Calculated properties

r2SCAN predicts that YRhPt$_2$ in P4/mmm, tetragonal has a density ρ of 14.36 g cm⁻³, an energy of cohesion of 6.12 eV atom⁻¹ and a Fermi-level density of states of 0.94 per eV per atom.

the learned potential PET-OMATPES, at its own relaxed structure and not DFT's predicts that Hf$_5$CoCd$_2$ in I4/mcm, tetragonal has a relaxed volume (MLIP only) of 20.17 Å³/atom, an E$_{form}$ (relaxed and evaluated with an ML potential) of -0.027 eV atom⁻¹ and a ML-predicted energy above hull at the ML-relaxed geometry of 150 meV/atom.